CsAlAsH in P3m1 / RPA@r2SCAN / formation energy: -0.6 eV per atom
ZnCdC$_2$N$_4$ in R$\bar{3}$m, 1/1 SL / PET-MAD-S 1.6 (machine-learned potential) / formation energy: -0.1 eV per atom
YScTi$_4$Co$_2$ in Pm, 1/1 SL / MS-PBEl (remark: doubtful: it includes the strain energy of another functional's geometry) / formation energy: -0.1 eV per atom
Hf$_4$Ga$_2$BC in R3m, 1/1 SL / DFT-HSE06 / formation energy: -0.6 eV per atom
Mg$_4$RhNiAuAg in R$\bar{3}$m, 2/2 SL / DFT-r2SCAN / formation energy: -0.3 eV per atom
Bi$_2$Se$_2$ICl in P3m1, 1/1 SL / r2SCAN+D3(BJ) / formation energy: -0.7 eV per atom
Rb$_2$SrCaAs$_2$ in P$\bar{4}$m2 / PET-OMat-S (machine-learned potential) / formation energy: -0.8 eV per atom
ReWTe4 in P-6m2, 1 + 1 superlattice / DFT (LDA) (remark: doubtful: it includes the strain energy of another functional's geometry) / formation energy: 0.1 eV per atom
Ru$_2$BC in P$\bar{6}$m2, 4/4 SL / MS-PBEl / formation energy: 0.2 eV per atom
Sr$_3$Pb$_3$N$_2$Bi$_2$ in P$\bar{3}$m1, 2/2 SL / DFT-PBEsol / formation energy: -0.4 eV per atom
Hf2ZrTiSi4 in Pm / TPSS (remark: doubtful: it includes the strain energy of another functional's geometry) / formation energy: -0.9 eV per atom
PdPbS in Pca21 / DFT-HSE06 (remark: doubtful: it includes the strain energy of another functional's geometry) / formation energy: -0.4 eV per atom
BaCa$_2$SnO in P4/mmm / DFT-r2SCAN / formation energy: -1.6 eV per atom
Cu$_3$Ni$_3$Sn$_2$ in P$\bar{6}$m2, 1/1 SL / DFT (LDA) / formation energy: -0.1 eV per atom
orthorhombic Cu2GeSe3 in Imm2 / PET-OMAD-S (machine-learned potential) / formation energy: -0.2 eV per atom [measured: formation enthalpy = -173.9 kJ/mol (298 K, EMF)]
MgHfZrIn in Pmmm, 2/2 SL / DFT-HSE06 / formation energy: -0.1 eV per atom
MgZnSe$_2$ in Cmmm, 1/1 SL / MACE-MPA-0+D3(BJ) (machine-learned potential) / formation energy: -0.9 eV per atom
ferroelectric lithium metatantalate / DFT-PBEsol / formation energy: -2.8 eV per atom [measured: formation enthalpy = -1419.2 kJ/mol, or -2.9418 eV/atom (hexagonal, 298 K)]
CdHgSn$_2$Se$_2$ in Pccm, 1/1 SL / DFT-PBEsol / formation energy: -0.3 eV per atom
MgLuAu2Zn2 in P-3m1 / DFT-r2SCAN / formation energy: -0.6 eV per atom
HfV$_3$ in P4/nmm / PET-MAD-S 1.6 (machine-learned potential) / formation energy: 0.1 eV per atom
Co$_2$Al$_2$SiGe in P4mm, 1/1 SL / PET-OMat-S (machine-learned potential) / formation energy: -0.4 eV per atom
HfTiInGa in P4mm / RPA@r2SCAN / formation energy: -0.3 eV per atom
Ti3Pd in Pm-3n / WC (remark: doubtful: it includes the strain energy of another functional's geometry) / formation energy: -0.4 eV per atom